We ran hybrid DFT (HSE06) on Ni2InSn (P63/mmc) (remark: without LO-TO splitting) and found that its highest zone-center phonon is 222 cm⁻¹.
We ran PBEsol+SOC on RbSnH (P21/m) (remark: without LO-TO splitting) and found that its highest zone-center phonon is 1485 cm⁻¹.